Formula & Theory & Remark & Result & measured \\
\hline
I41/amd Sn (110)/P63mc AlN (0001)A, coincidence cell 2 & r2SCAN+rVV10 with HSE06 band edges & this method failed a lab check: a barrier's change between two metals on one substrate & electron barrier 2.39 eV; hole barrier 3.25 eV & - \\
Pm-3m PrMg (100)/Fm-3m CaS (100) & r2SCAN+rVV10 with HSE06 band edges & this method failed a lab check: a barrier's change between two metals on one substrate; 4f levels left out & electron barrier 0.207 eV; hole barrier 3.19 eV & - \\
Fm-3m Pt(110) on F-43m GaN(110) & r2SCAN+rVV10 with HSE06 band edges & this method failed a lab check: a barrier's change between two metals on one substrate & electron barrier 1.24 eV; hole barrier 1.77 eV & Pt on GaN: Schottky barrier for electrons = 1.13 eV (n-type), Schottky barrier for holes = 1.4 eV (p-type, chemically cleaned, air-exposed, SXPS) \\
P-3m1 PdTe2 (0001)/Pnma MoO3 (100) & r2SCAN+rVV10 with HSE06 band edges & this method failed a lab check: a barrier's change between two metals on one substrate & electron barrier 0.271 eV; hole barrier 2.93 eV & - \\
W (110) on Al-ended LiAlO2 (101) & r2SCAN+rVV10 with HSE06 band edges & - & electron barrier 2.94 eV & - \\
Fm-3m Pt (110)/Ia-3 La2O3 (110) & r2SCAN+rVV10 with HSE06 band edges & this method failed a lab check: a barrier's change between two metals on one substrate & electron barrier 2.19 eV; hole barrier 2.72 eV & - \\
Pnma Cr3C (011)/P4/nmm BiOF (001) & r2SCAN+rVV10 with HSE06 band edges & this method failed a lab check: a barrier's change between two metals on one substrate & electron barrier 0.731 eV; hole barrier 3.47 eV & - \\
P63/mmc MnAs (10-10)/Fm-3m CaS (100) & r2SCAN+rVV10 with HSE06 band edges & this method failed a lab check: a barrier's change between two metals on one substrate & electron barrier 2.11 eV; hole barrier 1.28 eV & - \\